DFT results

[DFT-HSE06] unsaturated bond on a Ga atom bonded to three N atoms, close to the interface of Al2O3 on Al0.25Ga0.75N(0001), 0.9 Å into the Al0.25Ga0.75N from interface 1, the Ga face, (0001), of Al0.25Ga0.75N against Al2O3, total charge 0, reaction: among the atoms of Ga-F + H2O, a step that breaks Ga-F, O-Al, Al-F and O-H and forms O-H, Al-O and Al-F (remark: one path at one site in one model; a more direct path may be much lower; not checked against measurements): relative energy of the transition structure (zero: neutral passivated defect alone + gaseous H2O) = 1.55 eV